Computed values

## orthorhombic Ba1 Bi1 Pt1 Sb1 in No. 63
r²SCAN+rVV10 results
R at λ = 450 nm: 46 %
R at λ = 550 nm: 49 %
R at λ = 633 nm: 47 %
R at λ = 650 nm: 47 %

## Sr2Au3GaAl4 in P-4m2
r²SCAN results
R at λ = 450 nm: 55 %
R at λ = 550 nm: 63 %
R at λ = 633 nm: 70 %
R at λ = 650 nm: 71 %

## tetragonal Hf4 Ir1 Si1 in No. 124
r²SCAN results
R at λ = 450 nm: 46 %
R at λ = 550 nm: 51 %
R at λ = 633 nm: 55 %
R at λ = 650 nm: 55 %

## rhombohedral P1 Se1 Ti2 in No. 160
r²SCAN results
R at λ = 450 nm: 35 %
R at λ = 550 nm: 42 %
R at λ = 633 nm: 47 %
R at λ = 650 nm: 49 %

## tetragonal Ag1 Mg6 Rh2 in No. 136
r²SCAN results
R at λ = 450 nm: 54 %
R at λ = 550 nm: 53 %
R at λ = 633 nm: 57 %
R at λ = 650 nm: 59 %

## orthorhombic Al1 B4 Mg1 in No. 55
r²SCAN results
R at λ = 450 nm: 28 %
R at λ = 550 nm: 53 %
R at λ = 633 nm: 63 %
R at λ = 650 nm: 61 %

## orthorhombic Mo5 Pt1 V6 in No. 71
r²SCAN results
R at λ = 450 nm: 58 %
R at λ = 550 nm: 59 %
R at λ = 633 nm: 64 %
R at λ = 650 nm: 64 %

## tetragonal Ca1 Ge2 Ni4 in No. 136
r²SCAN results
R at λ = 450 nm: 54 %
R at λ = 550 nm: 56 %
R at λ = 633 nm: 61 %
R at λ = 650 nm: 62 %